Formula & Space group & System & Theory & Result \\
\hline
Cu$_{2}$HgPbS$_{3}$Se & P1, triclinic & P1 atomic arrangement with 50% mixed pairs & GGA-PBEsol & average DOS within approximately ±0.4 eV of the Fermi level 0.397 states/eV per atom; energy difference ΔE with respect to the Cm ordered configuration 1.000 meV atom⁻¹ \\
K$_{2}$FeSe$_{2}$O$_{6}$ & R$\bar{3}$m, rhombohedral & - & PBEsol+SOC & highest spin moment of any atom 3.559 μB; largest absolute orbital contribution to an atom's magnetic moment 0.079 μB \\
Re$_{2}$MoSe$_{4}$Te$_{2}$ & P3m1, trigonal & - & LDA & calculated band gap 0.00 eV \\
Ag$_{2}$GeO$_{3}$ & Imm2, orthorhombic & - & GGA-PBEsol & average volume per atom 14.1 Å³/atom \\
Ga$_{7}$As$_{5}$Sb$_{2}$ & R3m, rhombohedral & - & PET-OMAD-S+D3(BJ) (machine-learned potential) & lowest zone-centre optic mode frequency (negative when imaginary) 28.87 cm^-1 \\
TiV4Mo & F-43m & - & GGA-PBEsol & ρ 6.855 g/cm³; mean NN distance 2.599 Å; lattice parameter a 6.958 Å; average distance from the Mo site to its 16 nearest neighbors 2.917 Å \\
Sb6MoO12 & R-3 & - & r²SCAN & bulk modulus B$_{0}$ 23 GPa \\
Li$_{2}$CuCl$_{3}$ & I4/mmm, tetragonal & - & HSEsol & calculated min. direct gap 4.289 eV; reciprocal of the direction-averaged inverse hole effective mass 0.835 m_e \\